Simulation summary

Zn3SeS2 (Imm2, orthorhombic); DFT (r2SCAN); net magnetic moment: 0.00 μB/atom
dysprosium orthoaluminate perovskite(010) surface, against: CdTe; band alignment (HSE06, as a correction to r2SCAN+rVV10) (remark: about 0.4 eV more on a face of like energy; 4f levels left out); barrier for electrons from CdTe by HSE06 at the most stable face: 3.74 eV